We ran PBEsol on bismuth tetrathiophosphate (I-4) and found that its mean electron effective mass is 0.56 electron masses.
When magnesium metatitanate (R3m) is calculated with r2SCAN, the mean electron effective mass is 0.47 electron masses.
We ran PBEsol on KLaZr2O6 (I-42m) ((100) plane strained biaxially by +1.5%) (remark: doubtful) and found that its mean electron effective mass is 1.61 electron masses.
We ran r2SCAN on ThIn4C4 (I4/m) and found that its mean electron effective mass is 0.29 electron masses.
We ran revPBE on ordered HfS1.75Se0.25 (P3m1) (-2.25% (0001) biaxial strain, out-of-plane dimension fixed) and found that its mean electron effective mass is 0.42 electron masses.
We ran PBEsol on MgLa2O4 (I4/mmm) ((001) plane strained biaxially by +1.6%) and found that its mean electron effective mass is 0.55 electron masses.
We ran vdW-DF-C09 on ordered WS0.5Se1.5 (P3m1) (uniaxially strained by -1.5% along [1-100], zero transverse strain) (remark: doubtful) and found that its mean electron effective mass is 0.46 electron masses.
When Y3LuO6 (R3) is calculated with PBE, the mean electron effective mass is 0.47 electron masses.